| crystal | method | remark | work per unit area to separate the interface into two free surfaces [J m⁻²] |
|---|---|---|---|
| WN(10$\bar{1}$0) on Cu$_{2}$HgSiTe$_{4}$(001) | r²SCAN+rVV10 | this method failed a lab check: work of separation | 0.582 |